Calculated properties

When Ti2CrRu [#123] is calculated with r2SCAN, the interband ε2 averaged over 800–2500 nm is 18.
We ran r2SCAN on CrMn2Ir [P4/mmm] and found that its shear modulus is 88.4 GPa, its elastic modulus is 223 GPa, its transverse contraction ratio is 0.26, its mass density is 10.5 g/cm³, its bulk modulus under hydrostatic loading is 155 GPa and its universal elastic anisotropy index is 1.5.
When Hf4Ru2In5 [#10] is calculated with r2SCAN, the nearest-neighbour Hf–Ru distance is 2.63 Å, the nearest-neighbour Ru–In distance is 2.83 Å and the In–In nearest-neighbor distance is 3.00 Å.
When Sc2PtSi2 [#127] is calculated with r2SCAN, the density of electronic states at εF is 0.37 per eV per atom.
When Ca2Ag2Si [#15] is calculated with r2SCAN, the real relative permittivity (n² − k²) at 633 nm is -6.1 and the ε″(633 nm) is 19.
We ran r2SCAN on Zr4Ti3 [P63/m] and found that its real relative permittivity (n² − k²) at 633 nm is -2.0 and its ε″(633 nm) is 28.
When PdPTe [Pbcn] is calculated with r2SCAN+rVV10, the m*e (∥ layers) is 0.56 m0, the electron effective mass for density of states calculations is 1.1 m0, the effective density of states for electrons at room temperature is 2.9e+19 per cm³, the spacing of the two lowest CBs is 0.00 eV, the hole mass is 0.79 m0 and the effective mass of holes within the layers is 4.1 m0.
When C21H24O11 [#1] is calculated with r2SCAN+rVV10 shifted to the HSE06 gap, the n(0) is 1.62, the electronic contribution to the dielectric constant is 2.63, the refractive index at 589 nm is 1.65, the optical anisotropy Δn in the long-wavelength limit is 0.167, the 589 nm birefringence is 0.200 and the Abbe number is 29.
We ran r2SCAN on AcBeAlO4 [#82] and found that its theoretical direct band gap with SOC is 4.56 eV.
When V6MnAl [#200] is calculated with r2SCAN, the V 3d projected DOS at the Fermi level (states/eV per V atom) is 0.53, the Mn 3d projected DOS at the Fermi level (states/eV per Mn atom) is 0.33 and the Al 3p projected DOS at the Fermi level (states/eV per Al atom) is 0.064.
We ran r2SCAN shifted to the HSE06 gap on Na4OI2 [#139] and found that its n(0) is 1.80, its electronic contribution to the dielectric constant is 3.23, its refractive index at 589 nm is 1.84, its optical anisotropy Δn in the long-wavelength limit is 0.002, its 589 nm birefringence is 0.002 and its Abbe number is 23.
When SrPd2Au3 [#191] is calculated with r2SCAN, the bulk modulus K is 114 GPa.
When Pt2NiIn [#123] is calculated with r2SCAN, the stiffness matrix element C11 is 272 GPa, the stiffness matrix element C12 is 158 GPa, the stiffness matrix element C13 is 165 GPa, the stiffness matrix element C33 is 272 GPa, the stiffness matrix element C44 is 95.0 GPa and the stiffness matrix element C66 is 113 GPa.
When K2Na2F5 [#12] is calculated with r2SCAN, the E_f is -2.58 eV atom⁻¹.
When Ag2Zn2Mo3O12 [#1] is calculated with r2SCAN, the CBM effective mass is 4.60 m0.
When E-type Eu2Si2O7 [#62] is calculated with r2SCAN shifted to the HSE06 gap, the n(0) is 1.76, the electronic contribution to the dielectric constant is 3.10, the refractive index at 589 nm is 1.80, the optical anisotropy Δn in the long-wavelength limit is 0.026, the 589 nm birefringence is 0.032 and the Abbe number is 22.
We ran r2SCAN on La5Ge2Bi [#140] and found that its magnetic polarization J is 0.17 T and its DOS spin polarization at EF is 52 %.
We ran r2SCAN on CaAgSn [P-6m2] and found that its average Bader charge of Ca is 1.39 e, its average Bader charge of Ag is -0.66 e and its average Bader charge of Sn is -0.72 e.
We ran r2SCAN shifted to the HSE06 gap on AgZnF6 [#148] and found that its n(0) is 2.45, its electronic contribution to the dielectric constant is 5.99, its refractive index at 589 nm is 2.48, its optical anisotropy Δn in the long-wavelength limit is 0.231, its 589 nm birefringence is 1.100 and its photon energy hν at the 1 per micron onset of direct absorption is 1.67 eV.
We ran r2SCAN on TiV [#129] and found that its EFG Vzz (Ti) is 1.59 ×10²¹ V/m², its Ti quadrupolar asymmetry parameter ηQ is 0.73, its unsigned quadrupole coupling constant (QCC) of Ti is 9.52 MHz, its highest-frequency Ti NQR line is 1.92 MHz, its EFG Vzz (V) is 0.70 ×10²¹ V/m² and its V quadrupolar asymmetry parameter ηQ is 0.71.
We ran r2SCAN on Ca2Ir4InSn3 [#115] and found that its reflectance (λ = 450 nm) is 50 %, its reflectance (λ = 550 nm) is 57 %, its reflectance (λ = 633 nm) is 57 % and its reflectance (λ = 650 nm) is 58 %.
We ran r2SCAN on MgZrZnGa [#47] and found that its E_f is -0.40 eV atom⁻¹.
When Sr2NiRhGa4 [#38] is calculated with r2SCAN, the nickel 3d occupation number per atom is 8.9, the occupied Ni 3d band centre relative to EF is -1.82 eV, the rhodium 4d occupation number per atom is 8.6, the occupied Rh 4d band centre relative to EF is -2.40 eV, the gallium 4s occupation number per atom is 1.2 and the occupied Ga 4s band centre relative to EF is -6.42 eV.
When Th6IrCl15 [#229] is calculated with HSE06, the theoretical minimum direct band gap is 1.74 eV, the theoretical Eg^SOC is 1.76 eV and the theoretical direct band gap with SOC is 1.76 eV.